Simulation summary

TiMg4N4 (P-1), O substituting for N, Wyckoff 2i, x = 0.34, y = 0.32, z = 0.53, growth conditions giving the defect its lowest formation energy by r2SCAN with HSE06 band edges (remark: further charges may be stable) -> defect formation energy E^f for a mid-gap Fermi level -0.40 eV
ScVO2(SeO3)2 (P21/c), Si on V's site, in the growth that favours it most by r2SCAN with HSE06 band edges -> defect formation energy E^f for a mid-gap Fermi level 3.02 eV